Simulation summary

monoclinic hafnium dioxide, W–C complex (W_Hf–C_O), charge -2, spin 1, on the O site with 4 Hf at a mean 2.20 Å, about C1 symmetry, nucleus: W with 1 C at 2.04 Å and 6 O at 2.07 to 2.23 Å, part of the defect and with the most spin by DD-PBE0 on HSE06 geometries (remark: transition-metal guests' couplings missed their lab check; much of the isotropic part may be the PAW potential's error; the PAW potential made test molecules' isotropic parts too large; the orbital term is left out, and may be large; the isotropic part lacks core polarization) => A_iso(¹⁸³W) -175 MHz